Fe1 Ga2 S4 (space group P-42m) / r2SCAN+SOC (remark: not the ground state) / magnetic moment 0.57 μB per atom